First-principles data

Crystal; Symmetry; Method; Result
Al5Mo; C2/c; vdW-DF3-opt1; density of states within about 0.4 eV of the Fermi level 0.268 states/eV per atom
CuAu2; I4/mmm; r2SCAN; volume 15.6 Å³/atom
Al3Au3SeS5; Cm; HISS; volume 19.8 Å³/atom
Pd9GaSn2; P4/mmm; HSE06; "density of states within about 0.4 eV of the Fermi level 0.460 states/eV per atom; shear modulus (Hill average) 51.31 GPa; Young's modulus (Hill average) 139.4 GPa; elastic constant C11 205.7 GPa; elastic constant C12 149.4 GPa; elastic constant C13 141.3 GPa"